Computed values

formula & symmetry & method & mean distance from S to its nearest neighbour [Å] & mean distance from Se to its nearest neighbour [Å] \\
\hline
Cu2SeS3 & Pm, No. 6 & GGA-PBE & 2.096 & 2.201 \\
Na3BSeS2 & C2/c, No. 15 & r²SCAN & 1.820 & 2.024 \\